a-InGaZnO4 cooled at a rate of 270 × 10¹² K/s, Zn atom (bonded to 4 O; 3.84 Å from the defect) at an O vacancy (charge +2; the missing O was bonded to 2 In and 1 Zn; nearest metals Zn at 2.0 Å, In at 2.5 Å, In at 2.6 Å, Zn at 2.8 Å and Zn at 3.0 Å)
functional: r²SCAN
remark: such values missed their lab check; a learned potential made the glass; includes a lasting rearrangement of the glass
quadrupole coupling C_Q of ⁶⁷Zn: -27.5 MHz
field-gradient asymmetry η: 0.50